DFT results

crystal, symmetry, theory, result, experiment
LuBiO4, "Cmmm, No. 65", r2SCAN meta-GGA, D_calc 8.93 g/cm3; E_compound − E_competing phases 27 meV per atom; crystal binding energy relative to isolated atoms 5.15 eV/atom, -
Na5Li2Te2, "P4/nmm, No. 129", r2SCAN meta-GGA, D_calc 2.37 g/cm3; E_compound − E_competing phases 28 meV per atom; crystal binding energy relative to isolated atoms 2.21 eV/atom; D(E_F) 0.19 per eV per atom, -
Pd19Pt2Au6O30, "Immm, No. 71", r2SCAN meta-GGA, D_calc 9.21 g/cm3; E_compound − E_competing phases 34 meV per atom; crystal binding energy relative to isolated atoms 3.87 eV/atom; D(E_F) 0.15 per eV per atom, -
Ho2NiGe6, "Amm2, No. 38", r2SCAN meta-GGA, D_calc 8.08 g/cm3; E_compound − E_competing phases 20 meV per atom; D(E_F) 0.21 per eV per atom, -
AlIr5V6O24, C2/m, r2SCAN+U, D_calc 6.42 g/cm3; E_compound − E_competing phases 60 meV per atom, -
Zr3NiRuRhIn3, "P-6, No. 174", r2SCAN meta-GGA, D_calc 8.76 g/cm3; E_compound − E_competing phases 54 meV per atom; D(E_F) 0.76 per eV per atom, -
TaSiAs, "P4/nmm, No. 129", r2SCAN meta-GGA, D_calc 9.78 g/cm3; E_compound − E_competing phases -49 meV per atom; crystal binding energy relative to isolated atoms 5.68 eV/atom; D(E_F) 0.24 per eV per atom, -
K2SeS4, "P41212, No. 92", r2SCAN meta-GGA, D_calc 2.22 g/cm3; E_compound − E_competing phases 14 meV per atom; crystal binding energy relative to isolated atoms 2.98 eV/atom, -
PbC2NH8I2Br, "P1, No. 1", optB86b-vdW, D_calc 3.94 g/cm3; E_compound − E_competing phases 48 meV per atom, -
SnWO4, Pnna, r2SCAN meta-GGA, D_calc 7.36 g/cm3; E_compound − E_competing phases 2 meV per atom; crystal binding energy relative to isolated atoms 5.79 eV/atom, -
TaV3O10, "Pc, No. 7", r2SCAN+U, D_calc 5.47 g/cm3; E_compound − E_competing phases 67 meV per atom, -
VMoO5, "P4/n, No. 85", r2SCAN meta-GGA, D_calc 4.07 g/cm3; E_compound − E_competing phases 41 meV per atom; crystal binding energy relative to isolated atoms 5.78 eV/atom, -
Lu2O2S, P-3m1, r2SCAN+rVV10, D_calc 9.04 g/cm3; crystal binding energy relative to isolated atoms 7.11 eV/atom, density = 9.02 g/cm³ (hexagonal)
LiWN2, "P63/mmc, No. 194", r2SCAN+rVV10, D_calc 9.54 g/cm3; E_compound − E_competing phases 108 meV per atom; crystal binding energy relative to isolated atoms 5.63 eV/atom; D(E_F) 0.44 per eV per atom, -
CaTaS3, "Pnma, No. 62", r2SCAN meta-GGA, D_calc 5.30 g/cm3; E_compound − E_competing phases 127 meV per atom; crystal binding energy relative to isolated atoms 5.36 eV/atom; D(E_F) 0.21 per eV per atom, -
AgHg2AlTe4, "I-4, No. 82", r2SCAN meta-GGA, D_calc 6.58 g/cm3; E_compound − E_competing phases 6 meV per atom; crystal binding energy relative to isolated atoms 2.37 eV/atom, -
Ti5Sn2H8, P4/mmm, r2SCAN meta-GGA, D_calc 5.34 g/cm3; crystal binding energy relative to isolated atoms 3.70 eV/atom; D(E_F) 0.43 per eV per atom, -
In2SnSe3, "P-3m1, No. 164", r2SCAN meta-GGA, D_calc 6.26 g/cm3; crystal binding energy relative to isolated atoms 3.09 eV/atom; D(E_F) 0.38 per eV per atom, -
Al2O3, "C2/m, No. 12", r2SCAN meta-GGA, D_calc 3.35 g/cm3; E_compound − E_competing phases 35 meV per atom; crystal binding energy relative to isolated atoms 6.41 eV/atom, "density = 3.6 g/cm³ (θ, approximate value); Al2O3 (phase not stated): cohesive energy = 6.389 eV per atom (atomization enthalpy at 298 K, thermochemical cycle)"
TbAu3In2, "P63/mmc, No. 194", DFT (PBEsol), D_calc 13.19 g/cm3; E_compound − E_competing phases 35 meV per atom; D(E_F) 0.26 per eV per atom, -
TlAgBi2SnS5, "R3m, No. 160", r2SCAN meta-GGA, D_calc 6.74 g/cm3; E_compound − E_competing phases 31 meV per atom; crystal binding energy relative to isolated atoms 3.15 eV/atom, -
AlSiP, Pmn21, r2SCAN+rVV10, D_calc 2.33 g/cm3; E_compound − E_competing phases 57 meV per atom; crystal binding energy relative to isolated atoms 4.46 eV/atom, -
orthorhombic KNbO3, -, r2SCAN meta-GGA, D_calc 4.59 g/cm3; E_compound − E_competing phases -65 meV per atom; crystal binding energy relative to isolated atoms 5.94 eV/atom, density = 4.62 g/cm³ (distorted perovskite)
RhPO4, "Imma, No. 74", r2SCAN meta-GGA, D_calc 4.48 g/cm3; E_compound − E_competing phases -28 meV per atom; crystal binding energy relative to isolated atoms 5.09 eV/atom, -
PaNi3, "P63/mmc, No. 194", r2SCAN meta-GGA, D_calc 11.92 g/cm3; E_compound − E_competing phases 25 meV per atom; crystal binding energy relative to isolated atoms 5.45 eV/atom; D(E_F) 0.39 per eV per atom, -
Zr5N4, "Cmmm, No. 65", r2SCAN meta-GGA, D_calc 7.05 g/cm3; E_compound − E_competing phases 41 meV per atom; crystal binding energy relative to isolated atoms 7.01 eV/atom; D(E_F) 0.57 per eV per atom, -
MgBeSi2P4, "I-4, No. 82", r2SCAN meta-GGA, D_calc 2.36 g/cm3; E_compound − E_competing phases 54 meV per atom; crystal binding energy relative to isolated atoms 3.98 eV/atom, -
CdZn3Sb8, P21, r2SCAN+rVV10, D_calc 5.59 g/cm3; E_compound − E_competing phases 22 meV per atom; crystal binding energy relative to isolated atoms 2.43 eV/atom, -
VAg4Au4, "I4/mmm, No. 139", r2SCAN meta-GGA, D_calc 13.58 g/cm3; E_compound − E_competing phases 68 meV per atom; crystal binding energy relative to isolated atoms 3.35 eV/atom; D(E_F) 0.49 per eV per atom, -
HgIn2Se2, "P-6m2, No. 187", r2SCAN meta-GGA, D_calc 6.04 g/cm3; crystal binding energy relative to isolated atoms 2.57 eV/atom, -
RbSnCl3, "Pnma, No. 62", r2SCAN+rVV10, D_calc 3.56 g/cm3; E_compound − E_competing phases 1 meV per atom; crystal binding energy relative to isolated atoms 3.33 eV/atom, -
CdBe2Te3, "P42/mnm, No. 136", r2SCAN+rVV10, D_calc 5.23 g/cm3; E_compound − E_competing phases 83 meV per atom; crystal binding energy relative to isolated atoms 3.17 eV/atom, -